First-principles data

AgNiO$_4$Pd (space group Imma, no. 74) was studied in r²SCAN+U, where its number of 2p electrons per oxygen atom in filled states equals 4.9 and its E$_F$-referenced center of mass of the occupied O 2p partial DOS equals -4.03 eV.
BiFeY$_4$ (space group C2/c, no. 15) was studied in DFT-r2SCAN, where its number of 6p electrons per bismuth atom in filled states equals 3.8 and its E$_F$-referenced center of mass of the occupied Bi 6p partial DOS equals -2.97 eV.
LaMgPt2Ga2 (space group P-3m1) was studied in DFT-r2SCAN, where its number of 4s electrons per gallium atom in filled states equals 1.3, its E$_F$-referenced center of mass of the occupied Ga 4s partial DOS equals -6.83 eV, its number of 4p electrons per gallium atom in filled states equals 2.4 and its E$_F$-referenced center of mass of the occupied Ga 4p partial DOS equals -3.16 eV.
Within DFT-r2SCAN, CrMn2 (space group P-3m1) is found to have a number of 3d electrons per chromium atom in filled states of 5.0, an E$_F$-referenced center of mass of the occupied Cr 3d partial DOS of -2.49 eV, a number of 3d electrons per manganese atom in filled states of 5.6 and an E$_F$-referenced center of mass of the occupied Mn 3d partial DOS of -3.49 eV.
Within DFT-r2SCAN, F$_4$GaK (space group Pnma, no. 62) is found to have a number of 2p electrons per fluorine atom in filled states of 5.7 and a band center ε_2p − E$_{VBM}$ of occupied F states of -1.25 eV.
InMg$_2$NbO$_6$ (space group R3, no. 146) was studied in DFT-r2SCAN, where its number of 2p electrons per oxygen atom in filled states equals 5.1 and its band center ε_2p − E$_{VBM}$ of occupied O states equals -1.95 eV.
Within r²SCAN+rVV10, CaCl2·6H2O (space group P321) is found to have a number of 2p electrons per oxygen atom in filled states of 5.1, a band center ε_2p − E$_{VBM}$ of occupied O states of -3.77 eV, a number of 1s electrons per hydrogen atom in filled states of 0.4, a band center ε_1s − E$_{VBM}$ of occupied H states of -6.58 eV, a number of 3p electrons per chlorine atom in filled states of 5.6 and a band center ε_3p − E$_{VBM}$ of occupied Cl states of -0.73 eV.
Within DFT-r2SCAN, As$_2$GeSSc$_4$ (space group P2/m, no. 10) is found to have a number of 3d electrons per scandium atom in filled states of 1.8, an E$_F$-referenced center of mass of the occupied Sc 3d partial DOS of -2.54 eV, a number of 4s electrons per germanium atom in filled states of 1.5, an E$_F$-referenced center of mass of the occupied Ge 4s partial DOS of -8.22 eV, a number of 4p electrons per germanium atom in filled states of 3.3 and an E$_F$-referenced center of mass of the occupied Ge 4p partial DOS of -1.68 eV.
Ba$_4$Bi$_3$NaO$_{12}$ (space group Im$\bar{3}$m, no. 229) was studied in DFT-r2SCAN, where its number of 2p electrons per oxygen atom in filled states equals 5.1 and its band center ε_2p − E$_{VBM}$ of occupied O states equals -1.46 eV.
Ca$_3$N$_6$Np$_2$Pu (space group C2/m, no. 12) was studied in DFT-r2SCAN, where its number of 5f electrons per plutonium atom in filled states equals 5.0, its E$_F$-referenced center of mass of the occupied Pu 5f partial DOS equals -1.50 eV, its number of 2p electrons per nitrogen atom in filled states equals 4.1 and its E$_F$-referenced center of mass of the occupied N 2p partial DOS equals -2.96 eV.
Within DFT-r2SCAN, F$_4$Li$_2$Zn (space group C2/m, no. 12) is found to have a number of 3d electrons per zinc atom in filled states of 10, a band center ε_3d − E$_{VBM}$ of occupied Zn states of -2.60 eV, a number of 2p electrons per fluorine atom in filled states of 5.8 and a band center ε_2p − E$_{VBM}$ of occupied F states of -2.30 eV.
Within DFT-r2SCAN, Ca3AuAl3Si2 (space group P-62m) is found to have a number of 5d electrons per gold atom in filled states of 9.6, an E$_F$-referenced center of mass of the occupied Au 5d partial DOS of -5.85 eV, a number of 3p electrons per aluminum atom in filled states of 2.5, an E$_F$-referenced center of mass of the occupied Al 3p partial DOS of -3.64 eV, a number of 3p electrons per silicon atom in filled states of 3.7 and an E$_F$-referenced center of mass of the occupied Si 3p partial DOS of -2.66 eV.
Au$_4$Cs$_7$F (space group C2/m, no. 12) was studied in DFT-r2SCAN, where its number of 5p electrons per cesium atom in filled states equals 6.0, its E$_F$-referenced center of mass of the occupied Cs 5p partial DOS equals -10.76 eV, its number of 5d electrons per gold atom in filled states equals 9.9, its E$_F$-referenced center of mass of the occupied Au 5d partial DOS equals -4.25 eV, its number of 2p electrons per fluorine atom in filled states equals 5.9 and its E$_F$-referenced center of mass of the occupied F 2p partial DOS equals -5.01 eV.
Ca$_3$FeO$_6$Rh (space group R$\bar{3}$c, no. 167) was studied in r²SCAN+U, where its number of 3d electrons per iron atom in filled states equals 5.8, its band center ε_3d − E$_{VBM}$ of occupied Fe states equals -6.32 eV, its number of 4d electrons per rhodium atom in filled states equals 7.3, its band center ε_4d − E$_{VBM}$ of occupied Rh states equals -2.70 eV, its number of 2p electrons per oxygen atom in filled states equals 5.2 and its band center ε_2p − E$_{VBM}$ of occupied O states equals -3.42 eV.
CaSn$_8$Sr$_2$ (space group C2/m, no. 12) was studied in DFT-r2SCAN, where its number of 5s electrons per tin atom in filled states equals 1.6, its E$_F$-referenced center of mass of the occupied Sn 5s partial DOS equals -6.94 eV, its number of 5p electrons per tin atom in filled states equals 2.8 and its E$_F$-referenced center of mass of the occupied Sn 5p partial DOS equals -2.51 eV.
Co$_5$Nb$_4$Sb$_5$ (space group I$\bar{4}$, no. 82) was studied in DFT-r2SCAN, where its number of 4d electrons per niobium atom in filled states equals 4.3, its band center ε_4d − E$_{VBM}$ of occupied Nb states equals -2.26 eV, its number of 3d electrons per cobalt atom in filled states equals 8.0, its band center ε_3d − E$_{VBM}$ of occupied Co states equals -1.51 eV, its number of 5s electrons per antimony atom in filled states equals 1.5 and its band center ε_5s − E$_{VBM}$ of occupied Sb states equals -9.84 eV.